Calculated properties

compound & system & theory & remark & WF [eV] \\
\hline
NiGaS2BrCl & sheet & r2SCAN meta-GGA & doubtful & 5.79 \\